a-Al$_{2}$O$_{3}$/SnO(001) heterostructure, O atom (bonded to 3 Al at 1.74 to 1.99 Å; 4.6 Å into the amorphous Al2O3 from the interface) in a stack by PBEsol ΔSCF on HSE06+D3(BJ) geometries (remark: atoms' shifts narrowly missed their lab check; one small model of the interface; includes this model's interface dipole) → core-level O 1s binding-energy shift (relative to the mean line inside the SnO) 1.41 eV, initial-state part of the O 1s shift (relative to the mean line inside the SnO) -0.51 eV, final-state (screening) part of the O 1s shift (relative to the mean line inside the SnO) 1.92 eV
Hf$_{0.5}$Zr$_{0.5}$O$_{2}$ in the polar orthorhombic phase (space group Pca2_1, No. 29) with uncompensated V_O on 1.56% of O sites, (111) film at -2% biaxial strain, one quasi-random Hf16Zr16O63 cell by DFT (r2SCAN) (remark: not checked against measurements) → mean static permittivity (at fixed strain) 22.5, static permittivity normal to the film (at fixed strain) 24.1, mean optical permittivity 5.08, static permittivity along the long axis a (at fixed strain) 19.6, static permittivity along b (at fixed strain) 23.9, static permittivity along the polar axis c (at fixed strain) 23.9